crystal; symmetry; case; theory; density of states within about 0.4 eV of the Fermi level [states/eV per atom]
Al₃CuRh₂Pt₂; Pmmm; m/n superlattice, m = 3, n = 3; r2SCAN meta-GGA; 0.292